Simulation summary

## GaAlN2 in Pmc21, Zn substituting for Al, 1 in 8
DFT-PBEsol results
remark: doubtful: the moment doesn't fit the electron count, so bands are partly filled on this k-mesh
total spin magnetic moment of the cell: 0.737 μ_B
maximum local spin moment: 0.048 μ_B

## WMo2TaN4 in P-6m2, Mn substituting for Mo, 1 in 8
DFT-HSE06 results
total spin magnetic moment of the cell: 1.617 μ_B
maximum local spin moment: 3.852 μ_B

## epsilon-FeSi, substitutional Co impurity at the Fe site (CoFe), doped with 25% cobalt
rSCAN results
remark: doubtful: the moment doesn't fit the electron count, so bands are partly filled on this k-mesh
total spin magnetic moment of the cell: 3.15 μ_B
maximum local spin moment: 1.135 μ_B

## α-PbO2-type O2Ti, substitutional Ga impurity at the Ti site (GaTi), doped with 25% gallium
DFT-r2SCAN results
total spin magnetic moment of the cell: 1 μ_B
maximum local spin moment: 0.392 μ_B

## trigonal InN3Sc2 in #164, substitutional Zn impurity at the In site (ZnIn), biaxial ε∥ = +3% in (0001) ({111} in cubic indices), 1/4 substitution
DFT-HSE06 results
remark: doubtful
total spin magnetic moment of the cell: 0.250 μ_B
maximum local spin moment: 0.039 μ_B

## ClCrO, neutral O vacancy (VO) in a sheet, periodic cell with 24 atoms
vdW-DF-C09 results
total spin magnetic moment of the cell: 24 μ_B
maximum local spin moment: 2.811 μ_B

## trigonal AlGa4InP6 in #156, neutral P vacancy (VP) (site 1 of 6), periodic cell with 36 atoms
DFT-PBE results
remark: doubtful: the moment doesn't fit the electron count, so bands are partly filled on this k-mesh
total spin magnetic moment of the cell: 0.885 μ_B
maximum local spin moment: 0.137 μ_B

## rhombohedral ordered In0.5Ga0.5P in #160, substitutional Cd impurity at the In site (CdIn) (site 2 of 2), biaxial ε∥ = -1% in (0001) ({111} in cubic indices), 1/8 substitution
DFT-PBE results
remark: doubtful: the moment doesn't fit the electron count, so bands are partly filled on this k-mesh
total spin magnetic moment of the cell: 0.528 μ_B
maximum local spin moment: 0.054 μ_B

## trigonal MoSTe in #156, substitutional Sb impurity at the Te site (SbTe) (site 3 of 4), site fraction 1/12
DFT (LDA) results
remark: doubtful
total spin magnetic moment of the cell: 0.000 μ_B
maximum local spin moment: 0.000 μ_B

## Cd2Zn3S4Se in R3m, neutral Zn vacancy (next to 4 S), 40-atom cell
PBE+D3 results
remark: doubtful: the moment doesn't fit the electron count, so bands are partly filled on this k-mesh
total spin magnetic moment of the cell: 1.579 μ_B
maximum local spin moment: 0.201 μ_B

## tetragonal Cr2MnO4 in #109, neutral O vacancy (VO) (site 2 of 2), periodic cell with 28 atoms
BLYP results
total spin magnetic moment of the cell: 0.000 μ_B
maximum local spin moment: 4.425 μ_B

## Sc5InN6 in Cmmm, Ge substituting for N (site 3 of 4), 1 in 12
DFT (LDA) results
remark: doubtful
total spin magnetic moment of the cell: 0.368 μ_B
maximum local spin moment: 0.067 μ_B

## MoS3SeW, substitutional Sc impurity at the Mo site (ScMo) in a sheet, doped with 25% scandium
DFT-PBEsol results
remark: doubtful: the moment doesn't fit the electron count, so bands are partly filled on this k-mesh
total spin magnetic moment of the cell: 0.538 μ_B
maximum local spin moment: 0.086 μ_B

## SnSSe in P3m1, Sb substituting for Se, under -1.2% of biaxial strain in the (0001) plane, 1 in 9
PBE+D3(BJ) results
remark: doubtful
total spin magnetic moment of the cell: 0.242 μ_B
maximum local spin moment: 0.039 μ_B

## wurtzite CdSe, substitutional As impurity at the Se site (AsSe), site fraction 1/18
optB88-vdW results
remark: doubtful
total spin magnetic moment of the cell: 0.354 μ_B
maximum local spin moment: 0.117 μ_B

## orthorhombic ordered Ge0.25Si0.75O2 in #65, substitutional N impurity at the O site (NO) (site 3 of 3), site fraction 1/32
DFT-PBEsol results
total spin magnetic moment of the cell: 1 μ_B
maximum local spin moment: 0.531 μ_B

## monoclinic Al3InO8Zn2 in #8, neutral Al vacancy (VAl) (site 2 of 3), periodic cell with 28 atoms
DFT-PBE results
total spin magnetic moment of the cell: 3 μ_B
maximum local spin moment: 0.385 μ_B

## MgO, substitutional P impurity at the O site (PO), site fraction 1/16
PBEsol+D3(BJ) results
total spin magnetic moment of the cell: 1 μ_B
maximum local spin moment: 0.474 μ_B

## 3R-CuO2Y, substitutional Pb impurity at the Cu site (PbCu), site fraction 1/7
LDA+U results
total spin magnetic moment of the cell: 0.988 μ_B
maximum local spin moment: 0.369 μ_B

## trigonal GaIn3Se3Te in #156, substitutional Si impurity at the In site (SiIn) (next to 1 In and 3 Se), doped with 16.7% silicon
PBEsol+D3(BJ) results
remark: doubtful
total spin magnetic moment of the cell: 0.180 μ_B
maximum local spin moment: 0.042 μ_B

## trigonal PtS3SeSn in #156, substitutional As impurity at the Se site (AsSe), at a (0001) biaxial strain of -0.8% (ordered structure's axes), site fraction 1/4
r2SCAN+D3(BJ) results
remark: doubtful: the moment doesn't fit the electron count, so bands are partly filled on this k-mesh
total spin magnetic moment of the cell: 0.778 μ_B
maximum local spin moment: 0.227 μ_B

## rhombohedral F2Pb in #166, substitutional Se impurity at the F site (SeF), -3% (111) epitaxial strain, dopant fraction 1/16
DFT-PBEsol results
total spin magnetic moment of the cell: 1 μ_B
maximum local spin moment: 0.349 μ_B

## cubic ordered K0.25Na0.75I in #221, substitutional Se impurity at the I site (SeI) (next to 6 Na), site fraction 1/16
optB88-vdW results
total spin magnetic moment of the cell: 1 μ_B
maximum local spin moment: 0.738 μ_B

## phenacite-type Ge3N4, neutral N interstitial (N_i), periodic cell with 28 atoms
PBE+D3 results
total spin magnetic moment of the cell: 1 μ_B
maximum local spin moment: 0.786 μ_B